Computed values

Q: What does DFT (PBE) give for a two-dimensional structure of GaSe (remark: without LO-TO splitting)?
A: The highest-frequency Γ mode without LO–TO splitting is 300 cm^-1.

Task: estimate the DFT (PBE) result for ordered Li3P0.5As0.5 in P-6m2, no. 187 (biaxially strained by +4.5% in the (10-10) plane, cell otherwise fixed).
Answer: directional harmonic mean hole mass ⟨1/mh*⟩⁻¹ 0.444 m_e, strain energy per atom 17.10 meV per atom and direction-averaged in-plane stress σip (positive for tension) 3.553 GPa

Q: What does DFT (PBEsol) give for Hf3TiN4 in R-3m (+2% biaxial strain in the (0001) plane)?
A: The DOS within ~0.2 eV of EF is 0.320 states/eV per atom, the strain energy per atom is 12.49 meV per atom and the direction-averaged in-plane stress σip (positive for tension) is 9.232 GPa.

Q: What does PBE+U give for RbFeV2O7 in P2/c, no. 13?
A: The magnetic moment is 0.00 μ_B/atom.

Task: estimate the DFT (PBEsol) result for Ge3N2 in R3m, no. 160.
Answer: cell volume per atom 13.3 Å³/atom

Q: What does DFT (PBEsol) give for FeCo2Pd in Pmmm?
A: The cell volume per atom is 11.8 Å³/atom.

Q: What does PET-OMat-S (machine-learned potential) give for a sheet of BAs?
A: The in-plane ⟨Y2D⟩ is 112.7 N/m.

Q: What does Stillinger-Weber (force field) give for HgZn3S2Te2 in P3m1 (-1.5% biaxial strain in the (0001) plane)?
A: The cell volume per atom is 24.8 Å³/atom.